{"formula": "1L-tin disulfide/1L-hafnium nitride bromide", "xc": "r2SCAN+rVV10 with HSE06 band edges", "band offset CBM(SnS₂) − CBM(HfNBr) [eV]": -0.909}
{"formula": "interface between Er₃Si₅ and silicon(001)", "xc": "r2SCAN meta-GGA", "interfacial energy [J/m²]": 0.941}
{"formula": "interface of Ga₀.₆₈₇₅Al₀.₃₁₂₅N with gallium nitride (substrate: GaN(101̄0))", "xc": "HSE06 + spin-orbit coupling", "band offset CBM(GaN) − CBM(Al₀.₃₁₂₅Ga₀.₆₈₇₅N) [eV]": -0.300, "theoretical band gap Eg of Ga0.6875Al0.3125N [eV]": 3.69, "theoretical band gap Eg of GaN [eV]": 3.22}
{"formula": "tantalum(110) [Im3̄m]/BaAu₂O₄(110) [I4₁/a], fit 3", "xc": "r2SCAN+rVV10", "shortest nearest-neighbor distance across the interface [Å]": 1.96, "interface dipole (ID) [eV]": 0.0935}
{"formula": "Pm-3m TiRu(100) on P-4m2 AlInAs2(100) [zincblende (110)], fit 3", "xc": "r2SCAN+rVV10", "shortest nearest-neighbor distance across the interface [Å]": 2.47, "interface dipole (ID) [eV]": -0.760}
{"formula": "Fm-3m TaN(100) on Fm-3m Cu(111)", "xc": "r2SCAN+rVV10", "ideal work of separation [J/m²]": 2.27, "shortest nearest-neighbor distance across the interface [Å]": 2.56, "work function of TaN minus that of Cu [eV]": -1.81}
{"formula": "BiOBr on In2Se3-tet", "xc": "HSE06 with r2SCAN's spin-orbit shift", "theoretical band gap Eg of In₂Se₃-tet [eV]": 1.50, "theoretical band gap Eg of BiOBr [eV]": 3.08}
{"formula": "HfGeTe₄(010) [Cmc2₁]/silicon(100) [Fd3̄m], fit 3", "xc": "r2SCAN+rVV10", "ideal work of separation [J/m²]": 0.806, "shortest nearest-neighbor distance across the interface [Å]": 2.50, "interface dipole (ID) [eV]": -0.476}
{"formula": "sodium telluride (111) [Fm3̄m]/cuprous oxide (111) [Pn3̄m]", "xc": "r2SCAN+rVV10 with HSE06 band edges", "band offset VBM(Na₂Te) − VBM(Cu₂O) [eV]": -0.942, "band offset CBM(Na₂Te) − CBM(Cu₂O) [eV]": -0.174}
{"formula": "ScV₂Ga₄", "sg": "#139", "xc": "r2SCAN meta-GGA", "V/N [Å^3/atom]": 16}
{"formula": "NaHoS₂(101̄4) [R3̄m]/platinum diphosphide (100) [Pa3̄]", "xc": "r2SCAN+rVV10 with HSE06 band edges", "remark": "4f levels left out", "band offset VBM(NaHoS₂) − VBM(PtP₂) [eV]": -1.83, "band offset CBM(NaHoS₂) − CBM(PtP₂) [eV]": -0.482}
{"formula": "P42/mnm CoF2(101) on P63/mmc WS2(0001)", "xc": "r2SCAN+rVV10 with HSE06 band edges", "band offset VBM(CoF₂) − VBM(WS₂) [eV]": -1.72, "band offset CBM(CoF₂) − CBM(WS₂) [eV]": 1.74}
{"formula": "aluminum(100) [Fm3̄m]/cadmium diphosphide (100) [Pna2₁]", "xc": "r2SCAN+rVV10", "shortest nearest-neighbor distance across the interface [Å]": 2.48, "interface dipole (ID) [eV]": 0.295}
{"formula": "Cr₃C(001) [Pnma]/hafnium diselenide (0001) [P3̄m1]", "xc": "r2SCAN+rVV10", "remark": "this method failed a lab check: work of separation", "ideal work of separation [J/m²]": 1.64}
{"formula": "Sr₃GeO(100) [Pnma]/hafnium oxide (100) [P4₂/nmc], fit 2", "xc": "r2SCAN+rVV10 with HSE06 band edges", "band offset VBM(Sr₃GeO) − VBM(HfO₂) [eV]": 4.71, "band offset CBM(Sr₃GeO) − CBM(HfO₂) [eV]": -0.937}
{"formula": "iridium triarsenide (110) [Im3̄] with a tantalum hemicarbide (011̄1) [P3̄m1] overlayer", "xc": "r2SCAN+rVV10 with HSE06 band edges", "remark": "this method failed a lab check: a barrier's change between two metals on one substrate", "barrier height ΦBn [eV]": 1.13, "barrier height ΦBp [eV]": -0.399}
{"formula": "vanadium dihydride (111) [Fm3̄m]/zinc silicon arsenide (110) [I4̄2d]", "xc": "r2SCAN+rVV10", "remark": "this method failed a lab check: work of separation", "ideal work of separation [J/m²]": 1.19}
{"formula": "Pm-3m Ca3BiN(100) on R-3c AlF3(01-12), fit 3", "xc": "r2SCAN+rVV10 with HSE06 band edges", "band offset VBM(Ca₃BiN) − VBM(AlF₃) [eV]": 8.71, "band offset CBM(Ca₃BiN) − CBM(AlF₃) [eV]": -1.32}
{"formula": "Pt₅Se₄(001) [P2₁/c]/V₃S(110) [I4̄2m]", "xc": "r2SCAN+rVV10", "ideal work of separation [J/m²]": 2.20, "shortest nearest-neighbor distance across the interface [Å]": 2.44, "work function of Pt₅Se₄ minus that of V₃S [eV]": 1.74}
{"formula": "LiGeTe₂", "sg": "#2", "xc": "r2SCAN meta-GGA", "formation energy from the elements [eV per atom]": -0.5}
{"formula": "F-43m GaSb(110) on P4/nmm LaCuOSe(100)", "xc": "r2SCAN+rVV10 with HSE06 band edges", "band offset VBM(GaSb) − VBM(LaCuOSe) [eV]": 0.646, "band offset CBM(GaSb) − CBM(LaCuOSe) [eV]": -1.36}
{"formula": "ruthenium aluminide (100) [Pm3̄m]/MgAg(100) [Pm3̄m]", "xc": "r2SCAN+rVV10", "ideal work of separation [J/m²]": 3.39, "shortest nearest-neighbor distance across the interface [Å]": 2.61, "work function of RuAl minus that of MgAg [eV]": 1.00}
{"formula": "Ca₃BiN(100) [Pm3̄m]/Sr₄As₂O(001) [I4/mmm]", "xc": "r2SCAN+rVV10 with HSE06 band edges", "band offset VBM(Ca₃BiN) − VBM(Sr₄As₂O) [eV]": 1.72, "band offset CBM(Ca₃BiN) − CBM(Sr₄As₂O) [eV]": 0.683}
{"formula": "sodium(100) [Im3̄m]/tantalum(100) [Im3̄m]", "xc": "r2SCAN+rVV10", "ideal work of separation [J/m²]": 1.06, "shortest nearest-neighbor distance across the interface [Å]": 3.34, "work function of Na minus that of Ta [eV]": -1.23}